Computed values

Q: What does LDA give for monoclinic ZrO₂ (+2% uniaxial strain along [001], other dimensions held)?
A: The average distance from each atom to its closest neighbor is 2.077 Å, the shortest center-to-vertex distance in the Zr coordination polyhedron is 2.042 Å and the maximum first-shell bond length around zirconium is 2.258 Å.

Task: estimate the PBE result for an isolated sheet of TiReS₃Se.
Answer: average distance from each atom to its closest neighbor 2.410 Å, separation of the outermost nuclei along the surface normal 3.225 Å, unit cell dimension a 3.232 Å, unit-cell parameter b 5.691 Å and Ti-site bond length averaged over the 6 nearest neighbours 2.469 Å

Q: What does rev-vdW-DF2 give for PbSi3C3Sn (P3m1) (+3% uniaxial strain along [11-20], other dimensions held)?
A: The average distance from each atom to its closest neighbor is 2.071 Å, the shortest center-to-vertex distance in the C coordination polyhedron is 1.909 Å and the maximum first-shell bond length around carbon is 2.197 Å.

Q: What does PBE give for the sodium lithium fluoride Na₄LiF₅ (I4/mmm) (+2% biaxial strain in the (001) plane, other dimensions held)?
A: The average distance from each atom to its closest neighbor is 2.226 Å, the shortest center-to-vertex distance in the Li coordination polyhedron is 2.101 Å and the maximum first-shell bond length around lithium is 2.360 Å.

Q: What does PBE give for Lu₂SiO₅ (P2₁/c) (-2.25% biaxial strain in the (001) plane, other dimensions held)?
A: The average distance from each atom to its closest neighbor is 1.825 Å, the shortest center-to-vertex distance in the Si coordination polyhedron is 1.612 Å and the maximum first-shell bond length around silicon is 1.666 Å.

Q: What does PBEsol give for the titanium nickel germanide TiNiGe (Pnma) (+2.4% biaxial strain in the (010) plane, other dimensions held)?
A: The average distance from each atom to its closest neighbor is 2.458 Å, the shortest center-to-vertex distance in the Ni coordination polyhedron is 2.374 Å and the maximum first-shell bond length around nickel is 3.047 Å.

Q: What does PBE+D3(BJ) give for MoReS₃Se (P3m1) (+3% uniaxial strain along [1-100], other dimensions held)?
A: The average distance from each atom to its closest neighbor is 2.417 Å, the shortest center-to-vertex distance in the Re coordination polyhedron is 2.361 Å and the maximum first-shell bond length around rhenium is 2.591 Å.

Task: estimate the PBE result for the copper tantalum niobium oxide Cu₂TaNbO₆ (R3) (on the lattice of Na2TaNbO6).
Answer: average distance from each atom to its closest neighbor 1.972 Å and Cu-site bond length averaged over the 6 nearest neighbours 2.505 Å

Q: What does PBEsol give for the yttrium niobium oxide YNbO₄ (P2₁) (-2.4% biaxial strain in the (100) plane, other dimensions held)?
A: The average distance from each atom to its closest neighbor is 2.020 Å, the shortest center-to-vertex distance in the Nb coordination polyhedron is 1.968 Å and the maximum first-shell bond length around niobium is 2.124 Å.

Task: estimate the PBEsol result for FeNbO₂Se₂ (Cmmm) (on the lattice of AlNbO2Se2) (remark: doubtful).
Answer: average distance from each atom to its closest neighbor 2.099 Å and Fe-site bond length averaged over the 2 nearest neighbours 1.915 Å

Task: estimate the PBE result for the cadmium aluminum niobium sulfide Cd₂AlNbS₆ (R3) (+1.5% biaxial strain in the (11-20) plane, other dimensions held).
Answer: average distance from each atom to its closest neighbor 2.424 Å, shortest center-to-vertex distance in the Al coordination polyhedron 2.405 Å and maximum first-shell bond length around aluminum 2.509 Å

Q: What does PBE give for Mg4SeTe3 (Cm) (+3% biaxial strain in the (001) plane, other dimensions held)?
A: The average distance from each atom to its closest neighbor is 2.760 Å, the shortest center-to-vertex distance in the Se coordination polyhedron is 2.680 Å and the maximum first-shell bond length around selenium is 2.732 Å.

Q: What does PBE give for the zirconium titanium oxide ZrTi₃O₈ (C222) (+3% biaxial strain in the (010) plane, other dimensions held)?
A: The average distance from each atom to its closest neighbor is 2.009 Å, the shortest center-to-vertex distance in the Zr coordination polyhedron is 2.117 Å and the maximum first-shell bond length around zirconium is 2.126 Å.

Q: What does PBE give for the chromium hafnium zirconium nitride Cr₂HfZrN₄ (Cmmm) (-4.5% biaxial strain in the (001) plane, other dimensions held)?
A: The average distance from each atom to its closest neighbor is 2.092 Å, the shortest center-to-vertex distance in the Zr coordination polyhedron is 2.107 Å and the maximum first-shell bond length around zirconium is 2.180 Å.

Task: estimate the PBEsol result for the nickel silicide Ni₂Si (I4/mmm) (on the lattice of Pt2Si).
Answer: average distance from each atom to its closest neighbor 2.464 Å and Ni-site bond length averaged over the 10 nearest neighbours 2.691 Å

Task: estimate the PBE+D3(BJ) result for the tungsten sulfide WS₂ (P6₃/mmc) (+1% biaxial strain in the (0001) plane, other dimensions held).
Answer: average distance from each atom to its closest neighbor 2.414 Å, shortest center-to-vertex distance in the W coordination polyhedron 2.414 Å and maximum first-shell bond length around tungsten 2.414 Å